DFT results

We ran ωB97M(2)//PBE0-D3(BJ) on the gas-phase reaction Pb(NMe2)4 → PbH(NMe2)3 + MeN=CH2 (remark: not checked against measurements) and found that its reaction enthalpy at 298 K is 73.5 kJ/mol.

We ran ωB97M-V/SMD//B3LYP-D4 with no outer waters on aqueous-phase [Sc(C5H7O2)(H2O)5]2+ (capped trigonal prismatic, singlet, ligand bound by 2 carbonyl O; ligand, in any protonation state: acetylacetonate) and found that its Wiberg bond order from Sc to the ligand's carbonyl O is 0.49, its lowest Wiberg bond order from Sc to water is 0.28 and its highest Wiberg bond order from Sc to water is 0.34.